{"compound": "H interstitial close to the Si(001)/SiO2 interface", "system": "0.5 Å into the Si from interface 1, bonded to 2 Si at charge +1, bonded to 1 Si at charge -1", "method": "HISS", "remark": "one site in one model; shallow levels aren't counted; its depth differs with its charge", "stable charge state at the Si VBM [e]": 1, "stable charge state with the Fermi level at the conduction band minimum of Si [e]": -1}